DFT results

We ran LDA on Sc-substituted polar orthorhombic Hf0.5Zr0.5O2 with Sc on 6.25% of cation sites, having compensating vacancies on 1.56% and uncompensated vacancies on 1.56% of its O sites (all stresses relaxed to zero, one SQS model Hf15Zr15Sc2O62, homogeneous (not domain-wall) switching with polar and spacer layers swapped) (remark: the same calculation in r2SCAN+rVV10 missed its lab check; real films switch at far lower fields) and found that its intrinsic Ec from the steepest slope of the path (forward) is 10.8 MV/cm and its intrinsic coercive field from the maximum slope of the switching path, backward is 8.1 MV/cm. When the TiSi(210) surface step from TiI4* + H* to TiI3* + HI* (reaction on the Si-terminated slab, bulk cell b < c < a) is calculated with RPBE//rev-vdW-DF2 (remark: this method puts whole depositions too far uphill), the reaction energy for separately adsorbed reactants and products is 0.60 eV. We ran optB88-vdW//rev-vdW-DF2 on the reaction Ti(N(CH3)2)* → Ti* + N(CH3)2* on Al-terminated γ-TiAl(110) (remark: the same calculation in rev-vdW-DF2 missed its lab check) and found that its forward activation barrier from the adsorbed reactant is 1.03 eV. When the reaction O-H* + Mo(C6H6)2 → O-Mo(C6H6)(C6H6·H)* on amorphous SiO2 with a methylated surface, used as a model of SiOCH, having 2.8 Si-CH3 and 1.4 OH per square nanometer (slab cell with a surface area of 1.45 nm²) is calculated with r2SCAN+rVV10 (remark: this method missed its lab check on barriers; a lower path may exist; a structure isn't fully relaxed; one patch of a glass that a learned potential made; the slab may have a lower form), the apparent activation energy relative to the separated reactants is 0.71 eV. We ran binary-encounter-Bethe (BEB) theory on Hartree-Fock orbitals with an ωB97M-V threshold on gaseous MgCl(NEt2) (name: chloro(diethylamido)magnesium) (remark: not checked against measurements) and found that its electron-impact ionization rate constant (Maxwellian EEDF, Te = 2 eV) is 7e-16 m³/s, its electron-impact ionization rate constant (Maxwellian EEDF, Te = 3 eV) is 4.6e-15 m³/s, its electron-impact ionization rate constant (Maxwellian EEDF, Te = 5 eV) is 2.7e-14 m³/s and its electron-impact ionization rate constant (Maxwellian EEDF, Te = 10 eV) is 1.3e-13 m³/s. We ran transition-state theory on r2SCAN+rVV10 on one CO molecule in organosilicate glass (SiCOH) with CH3/Si = 1/3 (Si30C10O55H30 model) (at the bottleneck of one simulation cell, in a ring of 11 Si and 11 O, centered 1.73 Å from the nearest atom of the unperturbed glass, shortest contact O–H 2.29 Å) (remark: not checked against measurements; the glass is a bond-switching model; uncertain by an order of magnitude or more; a real film may be far more permeable) and found that its log10 of that cell's dilute-gas permeability in mol/(m s Pa) at 25 °C is -24.6, its log10 of that cell's dilute-gas permeability in mol/(m s Pa) at 200 °C is -21.1 and its log10 of that cell's dilute-gas permeability in mol/(m s Pa) at 400 °C is -19.2. When the recoil ejection of H from the surface of H-terminated Si(100)-(2×1) (one H per dimer atom) (outermost H coordinated to 1 Si of the surface, kicked straight out along the normal, lateral cell area 1.18 nm², 0 K) is calculated with PBEsol on r2SCAN geometries (remark: the same calculation in r2SCAN missed its lab check on differences between elements' cohesive energies), the vertical dissociation energy for removing a neutral hydrogen atom at fixed geometry is 3.51 eV. We ran optB88-vdW//rev-vdW-DF2 on the reaction IrCp(CO)2* → IrCp(CO)* + CO* on Si-terminated IrSi(011) (axes b < a < c) (remark: the same calculation in rev-vdW-DF2 missed its lab check) and found that its forward activation barrier from the adsorbed reactant is 0.00 eV and its apparent activation barrier, referenced to the gas-phase reactant is -2.04 eV. When the reaction Al(CH3CH(CH2)CH3)F* → Al(CH3CH(CH2)CH3)* + F* on Al-terminated RuAl(100) is calculated with rev-vdW-DF2 (remark: this method puts whole depositions too far uphill), the reaction energy for separately adsorbed reactants and products is 0.65 eV. When isolated Cu_ad on Ti(0001) (biaxial tension, ε = 3%) is calculated with GGA-PBEsol (remark: the same calculation in r2SCAN+rVV10 missed its lab check on metal adatoms), the energy change on adsorbing an isolated atom on the surface (negative if bound) is -3.839 eV. When the reaction cyclo[C(CH2CH2)CHCHCHCH]* → cyclo[C(CHCH2)CHCHCHCH]* + H* on Mo(110) is calculated with r2SCAN+rVV10//rev-vdW-DF2 (remark: the same calculation in rev-vdW-DF2 missed its lab check), the forward activation barrier from the adsorbed reactant is 0.11 eV. When the gas-phase ion-pair dissociation e⁻ + GeS2 → GeS⁺ + S⁻ + e⁻ is calculated with CCSD(T)//ωB97X-D3(BJ) (remark: not checked against measurements), the reaction threshold energy from thermochemistry at 0 K is 10.62 eV.